Simulation summary

monoclinic zirconium oxide, La-Hf pair (LaZr–HfZr), charge 0, spin 1/2, about C1 symmetry, nucleus: Zr with 7 O at 2.03 to 2.33 Å, 3.9 Å from the atom with the most spin | PBEsol on HSE06 geometries (remark: a lower, rearranged state exists) | quadrupole coupling eQVzz/h of ⁹¹Zr: 21.6 MHz | net spin on the atom (in its Voronoi cell): 0.005 electrons